First-principles data

According to DFT (LDA), intermetallic La3Co2NiSn3 [P-62m] has a heat of formation of -0.56 eV atom⁻¹.
According to r2SCAN-L, CuClI [P2_1/m] (remark: doubtful: it includes the strain energy of another functional's geometry) has a heat of formation of -0.42 eV atom⁻¹.